DFT results

Crystal	System	Functional	Remark	Flat-lying to heaped or upright conversion energy [eV]
a 4-atom Fe cluster on a free monolayer of MoS2, with one top S in 16 missing	unreacted with the surface	rev-vdW-DF2	the same calculation in r2SCAN+rVV10 missed its lab check; rests on an intact structure that is metastable against reacting with the surface; the flat form isn't level	-0.53
a 2-atom Fe cluster on monolayer WS2	unreacted with the surface	HSE06+D3(BJ)//r2SCAN+rVV10	the same calculation in r2SCAN+rVV10 missed its lab check; rests on an intact structure that is metastable against reacting with the surface	-0.21
a 4-atom Al cluster on bare RuO2(110)	unreacted with the surface	r2SCAN+rVV10	this method missed its lab check; a larger cell may hold a lower, longer shape; rests on an intact structure that is metastable against reacting with the surface; the slab's magnetism may be an artefact	0.94
Bi5/Al(111)	not reacted with the substrate	r2SCAN+rVV10	this method missed its lab check	0.47
Al_4 on clean Si(100)-p(2×2) with buckled dimers	not reacted with the substrate	rev-vdW-DF2	the same calculation in r2SCAN+rVV10 missed its lab check	1.68
a 5-atom Zn cluster on bare ZrN(100)	unreacted with the surface	r2SCAN+rVV10	this method missed its lab check; a larger cell may hold a lower, longer shape; the program warned about an electronic state	0.42
a 5-atom Pd cluster on monolayer MoSe2	unreacted with the surface	rev-vdW-DF2	the same calculation in r2SCAN+rVV10 missed its lab check	-0.25
Bi_4 cluster on the clean GaN(101̄0) surface	not reacted with the substrate	HSE06+D3(BJ)//r2SCAN+rVV10	the same calculation in r2SCAN+rVV10 missed its lab check	1.16
adsorbed molybdenum cluster of 6 atoms on clean monoclinic WO₃(001)	not reacted with the substrate	rev-vdW-DF2	the same calculation in r2SCAN+rVV10 missed its lab check; may include a change of the surface itself; an atom lies within the surface; the flat form isn't level	-1.74
Pd_6/ZnO(101̄0) (wurtzite, bare surface)	not reacted with the substrate	rev-vdW-DF2	the same calculation in r2SCAN+rVV10 missed its lab check	-0.26
a 4-atom Zn cluster on bare TiC(100)	unreacted with the surface	RPBE	the same calculation in r2SCAN+rVV10 missed its lab check	0.39
a 3-atom Nb cluster on α-cristobalite SiO2(101) with 4.9 single silanols per nm²	unreacted with the surface	DFT (PBEsol)	the same calculation in r2SCAN+rVV10 missed its lab check; may include a change of the surface itself; rests on an intact structure that is metastable against reacting with the surface	0.79
2-atom In cluster on clean TiSi₂(001) in the C54 structure	not reacted with the substrate	r2SCAN+rVV10	this method missed its lab check; rests on an intact structure that is metastable against reacting with the surface; the thin slab distorts; the surface is metastable, as it has a lower form	1.84
cluster of 6 Ag atoms on bare CoSi₂(111) ending in Si-Co-Si	not reacted with the substrate	RPBE	the same calculation in r2SCAN+rVV10 missed its lab check	0.25
5-atom bismuth cluster supported on β-Si₃N₄(101̄0) bearing 4.5 NH₂ and 4.5 NH per square nanometre	not reacted with the substrate	r2SCAN+rVV10	this method missed its lab check	-1.25
cluster of 4 Ag atoms on Mo(110) precovered with 0.5 ML of O at threefold sites in a (2×1) pattern	not reacted with the substrate	DFT (PBEsol)	the same calculation in r2SCAN+rVV10 missed its lab check; a larger cell may hold a lower, longer shape	-0.13